DFT results

Formula; Symmetry; Method; Remark; Result; observed
CuAuCdSnTe4; No. 82; GGA-PBEsol; -; "shear modulus (Hill average) 16.81 GPa; Young's modulus (Hill average) 45.40 GPa; elastic constant C11 64.42 GPa; elastic constant C12 44.24 GPa; elastic constant C13 43.54 GPa; elastic constant C33 63.70 GPa"; -
RbSnH; No. 40; GGA-PBEsol; -; "shear modulus (Hill average) 7.85 GPa; Young's modulus (Hill average) 19.95 GPa; Poisson's ratio (Hill average) 0.271; longitudinal speed of sound in a polycrystal 2.545 km/s; transverse speed of sound in a polycrystal 1.427 km/s"; -
Hf2Mo; No. 164; SevenNet-l3i5 (machine-learned potential); -; "shear modulus (Hill average) 9.75 GPa; Young's modulus (Hill average) 28.53 GPa; elastic constant C11 158.0 GPa; elastic constant C12 136.9 GPa; elastic constant C13 113.0 GPa; elastic constant C33 136.6 GPa"; -
RhPdZnAl; No. 99; PET-OMat-S (machine-learned potential); -; "shear modulus (Hill average) 61.73 GPa; Young's modulus (Hill average) 163.9 GPa; elastic constant C11 211.2 GPa; elastic constant C12 138.9 GPa; elastic constant C13 132.2 GPa; elastic constant C33 199.1 GPa"; -
ordered In0.8Al0.2N; No. 119; PET-OMat-S (machine-learned potential); -; "shear modulus (Hill average) 62.44 GPa; Young's modulus (Hill average) 161.5 GPa; elastic constant C11 231.7 GPa; elastic constant C12 52.27 GPa; elastic constant C13 107.3 GPa; elastic constant C33 174.1 GPa"; -
La2AlGaO6; No. 148; MACE-MPA-0 (machine-learned potential); doubtful: the cell is unstable against strain in DFT; "shear modulus (Hill average) 91.70 GPa; Young's modulus (Hill average) 235.2 GPa; Poisson's ratio (Hill average) 0.282; longitudinal speed of sound in a polycrystal 6.715 km/s; transverse speed of sound in a polycrystal 3.697 km/s; elastic Debye temperature 541.2 K"; -
Cr3ReFe2Al2; No. 69; GGA-PBEsol; -; "shear modulus (Hill average) 126.6 GPa; Young's modulus (Hill average) 324.9 GPa; highest zone-centre vibration of the computed cell 432.5 cm⁻¹; Poisson's ratio (Hill average) 0.283; longitudinal speed of sound in a polycrystal 6.848 km/s; transverse speed of sound in a polycrystal 3.768 km/s"; -
ordered Ta0.2Nb0.8; No. 166; MACE-MPA-0 (machine-learned potential); doubtful: it relaxed to a cell whose proportions differ from the given one's by over 8%; "shear modulus (Hill average) 28.56 GPa; Young's modulus (Hill average) 81.20 GPa; elastic constant C11 206.6 GPa; elastic constant C12 156.5 GPa; elastic constant C13 155.7 GPa; elastic constant C33 201.4 GPa"; -
YVO4; No. 125; PET-OMAD-S (machine-learned potential); -; "shear modulus (Hill average) 51.68 GPa; Young's modulus (Hill average) 138.9 GPa; energy relative to the I41/amd structure 76.10 meV/atom; Poisson's ratio (Hill average) 0.344; longitudinal speed of sound in a polycrystal 6.652 km/s; transverse speed of sound in a polycrystal 3.243 km/s"; YVO4 (I41/amd): Young's modulus = 133 GPa, Poisson's ratio = 0.33 (single crystal, Nd-doped)
Mg2InAl3O8; No. 166; GGA-PBEsol; -; "shear modulus (Hill average) 86.44 GPa; Young's modulus (Hill average) 222.1 GPa; elastic constant C11 301.1 GPa; elastic constant C12 108.9 GPa; elastic constant C13 93.36 GPa"; -
HfMnGa; I4mm; GGA-PBEsol; -; "shear modulus (Hill average) 70.83 GPa; Young's modulus (Hill average) 185.3 GPa; elastic constant C11 250.6 GPa; elastic constant C12 106.8 GPa; elastic constant C13 130.4 GPa; elastic constant C33 212.4 GPa"; -
CsRhS2; R-3m; PET-MAD-S 1.6 (machine-learned potential); -; "shear modulus (Hill average) 37.36 GPa; Young's modulus (Hill average) 95.12 GPa; elastic constant C11 140.3 GPa; elastic constant C12 44.57 GPa; elastic constant C13 39.39 GPa; elastic constant C33 107.5 GPa"; -
Ca3ZnO4; No. 139; GGA-PBEsol; -; "shear modulus (Hill average) 75.81 GPa; Young's modulus (Hill average) 189.3 GPa; elastic constant C11 221.3 GPa; elastic constant C12 62.01 GPa; elastic constant C13 78.34 GPa"; -
Zn4Pd2GaAl; No. 187; SevenNet-l3i5 (machine-learned potential); -; "shear modulus (Hill average) 20.76 GPa; Young's modulus (Hill average) 58.69 GPa; elastic constant C11 150.2 GPa; elastic constant C12 115.0 GPa; elastic constant C13 73.99 GPa; elastic constant C33 193.9 GPa"; -
Cd2Hg2ZnSTe4; No. 8; Stillinger-Weber (force field); -; "shear modulus (Hill average) 18.45 GPa; Young's modulus (Hill average) 49.13 GPa; highest zone-centre vibration of the computed cell 388.8 cm⁻¹; energy of mixing from Cd4ZnSTe4 and Hg4ZnSTe4 in the Cm structure 2.555 meV/atom; Poisson's ratio (Hill average) 0.331; longitudinal speed of sound in a polycrystal 3.308 km/s"; -
Ba2ZrPdO6; Fm-3m; GGA-PBEsol; -; "shear modulus (Hill average) 96.14 GPa; Young's modulus (Hill average) 242.1 GPa; elastic constant C11 330.1 GPa; elastic constant C12 85.96 GPa; elastic constant C44 81.89 GPa"; -